First-principles data

* BiGaIn2Se6 [R3, #146], +3.6% shear, axes [11-20] and [0001]: GGA-PBE mean distance to the nearest neighbour 2.685 Å, shortest distance from Se to its first shell of neighbours 2.617 Å, longest distance from Se to its first shell of neighbours 3.052 Å
* ordered SnS0.5Se0.5 [Pmm2, #25]: GGA-PBE volume 26.9 Å³/atom
* AlLa2O6Ru [I4/m, #87], under biaxial strain of +1% in the (001) plane: GGA-PBEsol calculated band gap 0.00 eV
* 2H-Se2W [P6_3/mmc, #194], at 6 GPa: optB86b-vdW lowest optical phonon at the zone centre (negative if imaginary) 36.88 cm⁻¹